Task: estimate the r2SCAN result for the Sc4CoPd2Zn (10-10) surface (#166) (t_film = 4.0 Å).
Answer: work function Φ 3.09 eV

Q: What does r2SCAN give for the Mn2Co4Ga2C (101) surface (#139) (t_film = 8.4 Å) (remark: doubtful)?
A: The work function Φ is 4.35 eV.

Q: What does PBEsol give for the (001) surface of GdMnO3 (Pnma) (10.6 Å film) (remark: not the ground state)?
A: The work function Φ is 3.94 eV.

Task: estimate the r2SCAN result for the Sc6CN2 (100) surface (#12) (t_film = 6.9 Å).
Answer: work function Φ 2.66 eV